[optB88-vdW//PBE0-D3(BJ)] gas-phase reaction Al(CH3CH(CH2)CH3)2(N(CH3)2) → AlH(CH3CH(CH2)CH3)(N(CH3)2) + CH3C(CH2)CH3 (remark: the same calculation in ωB97M-V missed its lab check on main-group barriers): one-step enthalpy of activation, 298 K = 111.9 kJ mol⁻¹
[PBE0-D3(BJ)//ωB97X-D3(BJ)] protolytic elimination of HCl from SiCl4 + HI to form SiCl3I in the gas phase (remark: the same calculation in ωB97M-V missed its lab check on activation energies): enthalpy of the singlet transition state relative to the separated reactants at 298 K = 158.0 kJ mol⁻¹
[CCSD(T)//ωB97M-V] the gas-phase reaction CrO2Et2 → CrO2HEt + C2H4 (remark: not checked against measurements): Δ‡H at 298 K (one step) = 125.6 kJ mol⁻¹
[r2SCAN-D4//ωB97X-D3(BJ)] gas-phase oxidative addition Ru(C2H5)Cp(CO) + NH3 → RuH(C2H5)(NH2)Cp(CO) (remark: the same calculation in ωB97M-V missed its lab check on activation energies): enthalpy of the singlet transition state relative to the separated reactants at 298 K = 76.8 kJ mol⁻¹
[ωB97M-V//ωB97X-D3(BJ)] gas-phase silylation Ru(C2H5)Cp(CO)2 + Si2H6 → Ru(SiH3)Cp(CO)2 + SiH3CH2CH3 (remark: not checked against measurements; part of the path wasn't followed, so the barrier may be higher): enthalpy of the singlet transition state relative to the separated reactants at 298 K = 166.7 kJ mol⁻¹
[ωB97M(2)//PBE0-D3(BJ)] gas-phase reaction AlMe2(NHMe) → AlHMe2 + HN=CH2 (remark: not checked against measurements; the saddle lies below the separated products): Δ‡H at 298 K (one step) = 168.4 kJ mol⁻¹
[ωB97M-V//ωB97X-D3(BJ)] gas-phase protolysis NiCp2 + CH3OH → Ni(CH3O)Cp + CpH (remark: this method missed its lab check on activation energies; the saddle lies below the separated products): enthalpy of activation at 298 K (triplet pathway, from separated reactants) = 94.5 kJ mol⁻¹
[ωB97M-V//ωB97X-D3(BJ)] gas-phase oxidative-addition pathway from RhCl(PF3)2 + SiH2Cl2 to Rh(SiH2Cl)Cl2(PF3)2 (remark: this method missed its lab check on activation energies): enthalpy of the singlet transition state relative to the separated reactants at 298 K = -37.3 kJ mol⁻¹
[ωB97M-V//ωB97X-D3(BJ)] MoOF4 + H2O → Mo(OH)2F4 (addition, gas phase) (remark: not checked against measurements): enthalpy of the singlet transition state relative to the separated reactants at 298 K = 108.1 kJ mol⁻¹
[ωB97M-V//ωB97X-D3(BJ)] MoOCl4 + HCl → Mo(OH)Cl5 (addition, gas phase) (remark: not checked against measurements): enthalpy of the singlet transition state relative to the separated reactants at 298 K = 119.2 kJ mol⁻¹
[r2SCAN-D4//PBE0-D3(BJ)] gas-phase reaction Ta(NtBu)(NMe2)3 + H2 → Ta(NtBu)H(NMe2)2 + HNMe2 (remark: not checked against measurements): single-step enthalpy barrier at 298 K from separated reactants = 97.2 kJ mol⁻¹
[PBE0-D3(BJ)] gas-phase reaction Ni(EtCp)2 + NH3 → Ni(EtCp)(NH2) + EtCpH (remark: not checked against measurements; the saddle lies below the separated products; the barrier from the reactants' complex may be much higher): single-step enthalpy barrier at 298 K from separated reactants = 114.8 kJ mol⁻¹, ΔS‡ (298 K, 1 bar), one step, relative to separated reactants = -149 J/(mol K)
[ωB97M-V//PBE0-D3(BJ)] gas-phase reaction InH2Ph → InH + C6H6 (remark: not checked against measurements): Δ‡H at 298 K (one step) = 241.7 kJ mol⁻¹, one-step free-energy barrier, ΔG‡, at T = 298 K and p = 1 bar = 238 kJ mol⁻¹, one-step free-energy barrier, ΔG‡, at T = 500 K and p = 1 bar = 238 kJ mol⁻¹, one-step free-energy barrier, ΔG‡, at T = 700 K and p = 1 bar = 238 kJ mol⁻¹
[PW6B95-D3(BJ)//ωB97X-D3(BJ)] the gas-phase abstraction Ru(C6H6)(chd) + CH3 → Ru(cyclo[CH2CHCHCHCHCH])(C6H6) + CH4, chd: 1,3-cyclohexadiene (remark: the same calculation in ωB97M-V missed its lab check on activation energies): 298 K activation enthalpy for the doublet channel measured from the separated-reactant asymptote = 22.2 kJ mol⁻¹
[ωB97M-V//PBE0-D3(BJ)] the gas-phase reaction Si(OEt)4 + H2O → Si(OH)(OEt)3 + EtOH (remark: not checked against measurements; the barrier from the reactants' complex may be much higher): single-step enthalpy barrier at 298 K from separated reactants = 83.7 kJ mol⁻¹, one-step free-energy barrier at T = 298 K and p = 1 bar, measured from the isolated reactants = 134 kJ mol⁻¹, one-step free-energy barrier at T = 500 K and p = 1 bar, measured from the isolated reactants = 167 kJ mol⁻¹, one-step free-energy barrier at T = 700 K and p = 1 bar, measured from the isolated reactants = 200 kJ mol⁻¹
[CCSD(T)//PBE0-D3(BJ)] gas-phase reaction SiMe3(NHMe) → SiHMe3 + HN=CH2 (remark: not checked against measurements): Δ‡H at 298 K (one step) = 340.7 kJ mol⁻¹
[CCSD(T)//ωB97X-D3(BJ)] gas-phase reaction HCl + cyclo[NHSiH2NHSiH2] → NH2SiH2NHSiH2Cl, second reactant: a molecular model of a silazane ring of two Si; surface modeled: silicon nitride (remark: not checked against measurements; a structure keeps a stray imaginary mode): enthalpy of the singlet transition state relative to the separated reactants at 298 K = 27.3 kJ mol⁻¹
[r2SCAN-D4//PBE0-D3(BJ)] gas-phase reaction SnCl3(NMe2) → SnHCl3 + MeN=CH2 (remark: not checked against measurements): Δ‡H at 298 K (one step) = 226.2 kJ mol⁻¹
[CCSD(T)//ωB97X-D3(BJ)] protolytic elimination of C2H6 from Zn(C2H5)2 + HI to form Zn(C2H5)I in the gas phase (remark: the same calculation in ωB97M-V missed its lab check on activation energies; its basis overbinds saddles with such heavy atoms, so the barrier is probably too low): enthalpy of the singlet transition state relative to the separated reactants at 298 K = 13.8 kJ mol⁻¹
[PBE0-D3(BJ)//ωB97X-D3(BJ)] gas-phase oxidative addition IrCp(CO) + H2O → IrHCp(OH)(CO) (remark: the same calculation in ωB97M-V missed its lab check on activation energies; strong spin-orbit coupling is left out): enthalpy of the singlet transition state relative to the separated reactants at 298 K = -31.8 kJ mol⁻¹
[RPBE//PBE0-D3(BJ)] gas-phase reaction Al(C2H5)2(acac) → Al(CH3C(O)CHC(CH2)O)(C2H5) + C2H6, acac: acetylacetonate (remark: the same calculation in ωB97M-V missed its lab check on main-group barriers): one-step enthalpy of activation, 298 K = 218.2 kJ mol⁻¹
[ωB97M(2)//PBE0-D3(BJ)] the gas-phase reaction SnMe3(O2CH) → SnHMe3 + CO2 (remark: not checked against measurements): Δ‡H at 298 K (one step) = 170.2 kJ mol⁻¹
[PBE0-D3(BJ)] gas-phase reaction GeH3Et → GeH2 + C2H6 (remark: the same calculation in ωB97M-V missed its lab check): Δ‡H at 298 K (one step) = 236.1 kJ mol⁻¹, activation entropy ΔS‡ at T = 298 K and p = 1 bar for a single step = 10 J/(mol K)
[ωB97M-V//PBE0-D3(BJ) in PySCF] the gas-phase reaction SbH2(NiPr2) → SbH2(NHiPr) + propene (remark: not checked against measurements): Δ‡H at 298 K (one step) = 262.1 kJ mol⁻¹
[PW6B95-D3(BJ)//ωB97X-D3(BJ)] gas-phase conversion of Co(CH2CHCH2)(CO)3 to Co(SiH3)(CO)3 via silylation by SiH4 with release of CH3CHCH2 (remark: not checked against measurements; part of the path wasn't followed, so the barrier may be higher): enthalpy of the singlet transition state relative to the separated reactants at 298 K = 99.8 kJ mol⁻¹
[r2SCAN-D4//ωB97X-D3(BJ)] gas-phase conversion of SnCl2 to Sn(SiH3)Cl via silylation by SiH4 with release of HCl (remark: not checked against measurements; the saddle lies below the separated products): enthalpy of the singlet transition state relative to the separated reactants at 298 K = 114.4 kJ mol⁻¹
[ωB97M(2)//PBE0-D3(BJ)] gas-phase reaction Ir(C5Me5)(cod) + NH3 → Ir(NH2)(cod) + C5Me5H, cod: 1,5-cyclooctadiene (remark: not checked against measurements; the saddle lies below the separated products; the functionals disagree widely; the barrier from the reactants' complex may be much higher): single-step enthalpy barrier at 298 K from separated reactants = 190.8 kJ mol⁻¹
[CCSD(T)//PBE0-D3(BJ)] gas-phase reaction SiCl3(NHiPr) → SiCl3(NH2) + propene (remark: not checked against measurements): Δ‡H at 298 K (one step) = 300.2 kJ mol⁻¹
[r2SCAN-D4//PBE0-D3(BJ)] gas-phase reaction SnMe4 + H2O → SnMe3(OH) + CH4 (remark: not checked against measurements; the barrier from the reactants' complex may be much higher): single-step enthalpy barrier at 298 K from separated reactants = 117.8 kJ mol⁻¹
[PW6B95-D3(BJ)//ωB97X-D3(BJ)] gas-phase protolysis Cu(Me-amd) + N2H4 → Cu(NH2NH) + HMe-amd, HMe-amd: N,N'-dimethylacetamidine, Me-amd: N,N'-dimethylacetamidinate (remark: the same calculation in ωB97M-V missed its lab check on activation energies; the saddle lies below the separated products): enthalpy of the singlet transition state relative to the separated reactants at 298 K = -70.6 kJ mol⁻¹
[ωB97M-V//PBE0-D3(BJ)] gas-phase reaction Te(iPr)2 + NH3 → Te(iPr)(NH2) + C3H8 (remark: not checked against measurements; the barrier from the reactants' complex may be much higher): single-step enthalpy barrier at 298 K from separated reactants = 248.9 kJ mol⁻¹, one-step free-energy barrier at T = 298 K and p = 1 bar, measured from the isolated reactants = 291 kJ mol⁻¹, one-step free-energy barrier at T = 500 K and p = 1 bar, measured from the isolated reactants = 321 kJ mol⁻¹, one-step free-energy barrier at T = 700 K and p = 1 bar, measured from the isolated reactants = 351 kJ mol⁻¹
[PBE0-D3(BJ)//ωB97X-D3(BJ)] gas-phase reaction Si(CH3)3(OCH3) + Si(OH)(NH2)3 → Si(CH3)3(OSi(NH2)3) + CH3OH, second reactant: a molecular model of a silanol on nitride; surface modeled: silicon nitride (remark: not checked against measurements): enthalpy of the singlet transition state relative to the separated reactants at 298 K = 101.5 kJ mol⁻¹